Simulation summary

V_O–H pair near the monoclinic HfO2(001)/amorphous SiO2 heterointerface, interface 1, 5.9 Å deep in the monoclinic HfO2 by hybrid DFT (HSE06) (remark: one site in one model; includes a wider rearrangement of the stack; its depth differs with its charge; not checked against measurements) -> binding energy (positive if bound) relative to interstitial H 4.7 Å into the monoclinic HfO2 (Fermi level at the CBM of monoclinic HfO2) 0.27 eV